Compound & Symmetry & Case & Functional & Result \\
\hline
Al$_2$YLa & P4/mmm & (110)-oriented surface, slab thickness = 5.2 Å & PBEsol & DOS within ~0.2 eV of E$_F$ 0.760 states/eV per atom \\
Ga$_2$PdCaSi & C2 & - & r²SCAN & cell length a 5.830 Å; lattice constant c 4.083 Å; crystal density 5.734 g/cm3; mean nearest-neighbour (NN) spacing 2.595 Å; average nearest-neighbor distance around Ca (CN = 16) 3.268 Å \\